Calculated properties

PET-OMAD-S (machine-learned potential) predicts that Cu5Zn4Sn (P4/mmm, #123) has a lowest zone-center optical phonon frequency (negative if imaginary) of 40.46 1/cm.